Simulation summary

Calculations on Hf2BiS [#164] with r2SCAN+rVV10 yield an E_form of -0.90 eV/atom.
Calculations on CaNi3Mn4O12 [#204] with r²SCAN yield an E_form of -1.88 eV/atom.
With GGA-PBE, we obtain for Be [#194] (non-spin-polarized) a shear modulus of elasticity of 151 GPa and a Young's modulus of elasticity of 321 GPa. Experimentally, Be (hcp, P63/mmc) has a shear modulus of 143 GPa and a Young's modulus of 293 GPa.
With GGA-PBE, we obtain for Y2Mg2Ru [#139] a shear modulus of elasticity of 28 GPa and a Young's modulus of elasticity of 72 GPa.
Calculations on Cs2LiCl3 [#63] with HSE yield a calculated E_gap of 6.63 eV.
Calculations on CsPb2I5 [#65] with r2SCAN+rVV10 yield a crystal density of 5.30 g/cm³ and a cohesive energy of 2.74 eV/atom.
With HSE, we obtain for CdInAlTe4 [I-4] a calculated E_gap of 1.67 eV.
Calculations on YAsP4 [#11] with r²SCAN yield a V/N of 21.1 A^3/atom.
Calculations on NaMgP [#62] with HSE yield a calculated E_gap of 2.53 eV.
Calculations on Lu2NCl2 [#164] with r2SCAN+rVV10 yield a net magnetization of 0.00 μB per atom.
Calculations on Ta2VPN [Cmcm] with r²SCAN yield a V/N of 12.9 A^3/atom.
With GGA-PBE, we obtain for NbFe3B2 [P6/mmm] a calculated E_gap of 0.00 eV.
With r2SCAN+U, we obtain for CaCrRhO4 [Imma] an E_form of -2.17 eV/atom.
Calculations on SrCaCdP2 [Cmc21] with HSEsol yield a V/N of 24.3 A^3/atom.
With r²SCAN, we obtain for HfSiO4 [#141] an E_form of -3.47 eV/atom. In the lab, HfSiO4 (I41/amd) shows a formation enthalpy of -2050.6 kJ/mol (hafnon (zircon structure), 298 K, drop solution calorimetry).
Calculations on ThPtH6 [#174] with r²SCAN yield an E_form of -0.31 eV/atom.
With r²SCAN, we obtain for TiNiAl [#189] a K0 of 157 GPa.
Calculations on MnTiF8 [#44] with r2SCAN+U yield a V/N of 12.1 A^3/atom.
Calculations on MnFeF6 [P-421m] with r2SCAN+U yield a crystal density of 3.66 g/cm³ and a ΔE vs. competing phases of 40 meV/atom.
Calculations on CrMoN2 [R3m] with r²SCAN yield a shear modulus of elasticity of 162 GPa and a Young's modulus of elasticity of 409 GPa.
Calculations on GdY2ScO6 [#2] with GGA-PBE yield a highest magnetic moment on any atom of 6.78 μ_B, a saturation magnetic polarisation Js of 0.00 T and a magnetic energy difference ΔE = E_other − EFM (lowest-energy other order) of -4 meV per magnetic atom.
With HSE, we obtain for NOCl [#62] a calculated smallest direct gap of 3.18 eV.
With GGA-PBE, we obtain for Li3In [#12] a crystal density of 3.03 g/cm³, a ΔE vs. competing phases of 3 meV/atom, a cohesive energy of 2.04 eV/atom and a D(EF) of 0.34 per eV per atom.
With GGA-PBE, we obtain for GeS [#160] a crystal density of 4.12 g/cm³, a ΔE vs. competing phases of 39 meV/atom and a cohesive energy of 3.62 eV/atom. Experiment gives GeS (Pnma) a cohesive energy of 715 kJ/mol (heats of formation). Experiment gives GeS (amorphous) a density of 3.31 g/cm³.